r2SCAN meta-GGA gives YInAl [No. 187] a density of states at the Fermi level of 0.38 per eV per atom.

r2SCAN shifted to the HSE06 gap predicts that YbAlPO [No. 26] has a real part of the refractive index for E ∥ a at 589 nm of 3.16, a refractive index at 589 nm for light polarized along b of 2.75 and a refractive index for 589 nm light polarised parallel to the c-axis of 2.86.